Simulation summary

CCHCHCHC on the (111) surface of iridium precovered with 5.8 oxygen atoms per nm², simulation cell of 1.03 nm² in the surface plane by RPBE//rev-vdW-DF2 (remark: the same calculation in rev-vdW-DF2 missed its lab check on clean surfaces; the layer rearranges into a higher form than its reference, and a lower one may exist) => formation energy w.r.t. CH4(g) + H2(g) 7.08 eV, change in E_ads with respect to the pristine surface (positive = less strongly bound) 1.04 eV
Al-site Si near the a-Al2O3/a-InGaZn4O7 interface, 5.2 Å deep in the a-Al2O3 layer measured from interface 1, bonded to 4 O by DFT-r2SCAN (remark: one site in one model; shallow levels aren't counted) => q for E_VBM ≤ E_F ≤ E_CBM in a-InGaZn4O7 1 e
Ta(NH2)F4 + NH3 → Ta(NH2)2F3 + HF (gas-phase protonolysis) by collision-limit rate theory on ωB97M-V//ωB97X-D3(BJ) (remark: this method missed its lab check on rates; no saddle was found, and the real rate may be far lower) => log10 rate constant (upper bound, cm3 molecule-1 s-1, 100 °C, high-P limit) -19.9, log10 rate constant (upper bound, cm3 molecule-1 s-1, 200 °C, high-P limit) -17.6, log10 rate constant (upper bound, cm3 molecule-1 s-1, 300 °C, high-P limit) -16.1, log10 rate constant (upper bound, cm3 molecule-1 s-1, 400 °C, high-P limit) -15.0
Si-N cleavage reaction in silicon nitride wet etching by aqueous OH⁻ (model cluster Si(OH)3-NH2), with 2 extra explicit water molecules and 1 M etchant, via an associative route by ωB97M-V/SMD//B3LYP-D4 (remark: this method missed its lab check) => third-intermediate (adduct) electronic energy relative to the reactants at infinite separation -77.9 kJ/mol, relative electronic energy of TS4 (Si–N bond breaking, separated reactants set to zero) -71.0 kJ/mol, electronic energy of the product complex relative to the isolated reactants -120.3 kJ/mol
In-Ga-Zn oxide (amorphous, 1:4:1 metal atomic ratio), O atom (bonded to 1 In and 2 Ga; 2.98 Å from the defect) at an O vacancy holding one H (charge +1; as H on metal; the missing O was bonded to 1 In, 1 Ga and 1 Zn; nearest metals Ga at 1.9 Å, In at 2.2 Å, Zn at 2.2 Å, Ga at 3.4 Å and Ga at 3.6 Å) by DFT-r2SCAN (remark: such values missed their lab check; a learned potential made the glass) => ¹⁷O quadrupolar coupling constant C_Q 5.27 MHz, asymmetry parameter of the nuclear quadrupole interaction 0.75
TiO2 (P42/mnm, tetragonal), rutile-type lattice, shear plane (001), shear direction [010], with relaxation of all other stresses by RPBE => τ_true(γ = 1.4%) 1.54 GPa
a-InZnO (In:Zn = 5:1), In atom (bonded to 5 O; to 6 O without the defect; 2.21 Å from the defect) at an O vacancy (charge 0; the missing O was bonded to 2 In and 2 Zn; nearest metals In at 1.6 Å, Zn at 1.9 Å, In at 2.2 Å, Zn at 2.7 Å and In at 3.8 Å) by LAK on r²SCAN geometries (remark: such values missed their lab check, which had only other elements; a learned potential made the glass; it may ionize in a larger cell; the sign means little, as η is near 1) => ¹¹⁵In NQCC (C_Q) -214 MHz
TS of the protolysis MoO(OH)Cl3(g) + H2O(g) → MoO(OH)2Cl2(g) + HCl(g), on the S = 0 spin surface by ωB97X-D3(BJ) => r_H–Cl (forming bond) 1.47 Å, Mayer bond order of the developing hydrogen–chlorine bond 0.62
Ti substituting on the Si sublattice at the symmetric Σ9 (221)[1-10] tilt grain boundary in C1 (fluorite) CoSi2, one impurity atom per 1.27 nm² by DFT-PBEsol (remark: not checked against measurements) => solute-induced change in the work of separation per solute atom in the Rice-Wang model, solute staying where cleavage leaves it (negative = embrittling) 1.62 eV
fully passivated Ge(100)-2×1 with one SH on each dimer atom along one side of the row and one H on each along the other, band of the symmetric Si-C stretch of CH3 bonded to Si (one mode per cell) at the reacting site after the step S-H* + SiMe3(NMe2) → S-SiMe3* + HNMe2, lateral cell size 1.3 nm² by DFT-PBEsol (remark: not checked against measurements; the product may have lower forms) => integrated IR absorption intensity per cell, polarised along the surface normal 8.5 km/mol
SiC (P63mc), Sn on Si's site at the threading edge (a-type) dislocation, 4H polytype, Burgers vector 1/3⟨11-20⟩, line along [0001], glide plane (1-100), lowest core structure found, one defect per 10.1 Å of line by HSE06 on r²SCAN geometries (remark: the same calculation in r2SCAN missed its lab check in Si; may not be converged with the cell's size; a better reconstructed core would probably bind less) => E_b to the dislocation (E_b > 0 attractive), E_F − E_VBM = 0.97 eV 2.40 eV, E_b to the dislocation (E_b > 0 attractive), E_F − E_VBM = 1.89 eV 2.40 eV
adsorbate-free Cu(111), Si atom (in SiH3; bonded to 3 H, and to 3 Cu of the surface) of the adsorbed product of the step SiH3(NiPr2) → SiH3* + NiPr2*, adsorbate coverage of 1.14 per nm² by RPBE ΔSCF on r²SCAN+rVV10 geometries (remark: not checked against measurements; the product may have lower forms) => Si 2p3/2 CLS (reference: Si bonded to 3 H and N in SiH3(NiPr2) gas, WF of the adsorbate-free surface added) -2.03 eV
gaseous Au(PH3), name: (phosphine)gold by binary-encounter-Bethe (BEB) theory on G0W0 levels//ωB97X-D3(BJ) (remark: not checked against measurements) => σ_ion (total, electron impact, 8 eV) 0.416 Å², σ_ion (total, electron impact, 10 eV) 0.940 Å², σ_ion (total, electron impact, 12 eV) 1.96 Å², σ_ion (total, electron impact, 15 eV) 3.65 Å², σ_ion (total, electron impact, 20 eV) 6.52 Å², σ_ion (total, electron impact, 30 eV) 10.0 Å²
hexagonal GaN, N–Ge defect pair (N_{i}–Ge_{Ga}), most stable configuration of each charge state by DD-r²SCAN (remark: not checked against measurements) => lowest principal elastic dipole moment at charge 0 (positive sign: defect expands the lattice) 9.2 eV, second-largest principal component of the elastic dipole tensor for charge state 0 (positive if the defect expands the lattice) 11.0 eV, maximum eigenvalue of the elastic dipole tensor P_ij for q = 0 (positive = expansive) 21.9 eV
clean InAs(110) surface, etch step *In + *AsH2 + HBr(g) → *In-Br + AsH3(g) (HBr turning AsH2 into AsH3; once the site has reacted with 2 HBr), periodic slab with a lateral area of 1.57 nm² by r²SCAN+rVV10 => Δμ_⊥ per cell (outward positive, post-step minus pre-step surface, any gas product gone) 0.00 e Å
H2O adsorbed on Ru(0001) precovered with 11.8 F per nm², 1.02 nm² cell by rev-vdW-DF2 (remark: this method missed its lab check on clean surfaces) => adsorption energy E_ads (negative = bound) -1.47 eV, change in E_ads with respect to the pristine surface (positive = less strongly bound) -0.86 eV